Simulation summary

At the BEEF-vdW level, a (010)-oriented film of MnIr2Te6 (thickness ≈ 8 Å, indices referred to the ordered cell) shows a total magnetic moment per atom of 0.28 μB/atom. At the DFT-PBEsol level, the (001) surface of Fe2Al (I41/amd) (16.7 Å film) shows a total magnetic moment per atom of 1.37 μB/atom. According to HISS, the (110) facet of Mn3Cd2O8 (No. 12) (film 5.0 angstroms in thickness) (remark: not the ground state) has a total magnetic moment per atom of 0.69 μB/atom. At the DFT-r2SCAN level, W2VHfO10 (No. 8) shows a total magnetic moment per atom of 0.05 μB/atom. According to HISS, the (100) surface of Cs2AuMnBr6 (I4/mmm) (3.9 Å film) has a total magnetic moment per atom of 0.40 μB/atom. At the DFT-PBEsol level, the (001) facet of NaCl-type TmS (film 5.5 angstroms in thickness) shows a total magnetic moment per atom of 0.56 μB/atom. At the DFT-PBEsol level, the (001) facet of Ni6PdCo2 (No. 12) (film 21.3 angstroms in thickness) shows a total magnetic moment per atom of 0.86 μB/atom. According to DFT (LDA), the (11-20) facet of Ni3Pt (No. 166) (film 6.5 angstroms in thickness) has a total magnetic moment per atom of 0.60 μB/atom. According to r2SCAN+SOC, L21 AlTiZr2 has a total magnetic moment per atom of 0.61 μB/atom. According to DFT-HSE06, LiScTiRuO6 (P21) has a total magnetic moment per atom of 0.20 μB/atom. At the LDA+SOC level, the (111) facet of NiCo3 (No. 221) (film 6.0 angstroms in thickness) shows a total magnetic moment per atom of 1.39 μB/atom. According to HSEsol, the (100) surface of MnNi4Ge (C2/m) (7.5 Å film) has a total magnetic moment per atom of 1.08 μB/atom.